| formula | space group | method | result |
|---|---|---|---|
| F₂HMgRb | P4/mmm, #123 | G0W0 with the Bethe-Salpeter equation (from r²SCAN) | energy of the lowest direct exciton by G0W0 and the Bethe-Salpeter equation 8.10 eV; calculated binding energy of the exciton that the optical gap counts 1.46 eV |
| ClRe₃Se₄ | P1̄, #2 | r²SCAN+rVV10 | hole mass in the heaviest direction 1.92 mₑ; holes' distance to the next band at their edge 0.14 eV; electrons' least distance to the next band, among the states near their edge 0.35 eV; holes' least distance to the next band, among the states near their edge 0.03 eV |
| PON | C2 | DFT-HSE06 | calculated band gap 7.0 eV |
| LiPbPd₂ | Fm3̄m, #225 | DFT-r2SCAN | magnetic moment 0.0 μB per atom |
| BiCsO₈S₂ | P321, #150 | r²SCAN+rVV10 | volume 17 Å³ per atom |
| Na₂O₂Sn | P2₁2₁2₁, #19 | DFT-HSE06 | calculated band gap 3.2 eV |
| As₂BaCu₂ | I4/mmm, #139 | DFT-r2SCAN | density 6.61 g/cm³; energy above competing phases 8 meV/atom; cohesive energy 3.73 eV/atom; states at Fermi level 0.48 per eV per atom |
| Th2RhAu | P21/m | isotropic Eliashberg theory in r²SCAN | superconducting temperature by isotropic Eliashberg theory in r2SCAN 0.4 K |
| LaSiY₂ | R3̄m, #166 | DFT-PBEsol | formation energy -0.2 eV per atom |
| ordered Cd₀.₅Zn₀.₅S₂C₂N₂ | C2, #5 | G0W0 with the Bethe-Salpeter equation (from r²SCAN) | calculated optical gap by G0W0 and the Bethe-Salpeter equation 4.61 eV; energy of the lowest direct exciton by G0W0 and the Bethe-Salpeter equation 4.61 eV; calculated binding energy of the exciton that the optical gap counts 2.22 eV |
| GeO₃Zr | R3̄, #148 | DFT-HSE06 | calculated least direct gap 3.86 eV |
| CuGaI₄ | I4̄, #82 | r²SCAN+rVV10, for one domain at 0 K | size of the longitudinal piezoelectric coefficient d along c 0.0 pC/N |